DFT results

SbOCl [Pnma, No. 62]
functional: r2SCAN+D4
density: 4.31 g/cm3
observed: SbOCl (P21/c): density 4.36 g/cm³ (single crystal, X-ray density from cell, X-ray diffraction)